Calculated properties

tetragonal PSn, (101)-oriented surface, outermost layer Sn, subsurface P and, on the other side, outermost layer P, subsurface Sn; r2SCAN; mean surface energy 0.35 J/m²; mean tensile surface stress averaged over directions 0.7 N/m
Ba<sub>3</sub>Zn<sub>4</sub>Si<sub>2</sub> (barium zinc silicide) in C2/m, no. 12, (100)-oriented surface, outermost layer Ba, subsurface Zn and Si and, on the other side, outermost layer Zn, subsurface Si; r2SCAN; mean surface energy 0.71 J/m²; mean tensile surface stress averaged over directions 0.1 N/m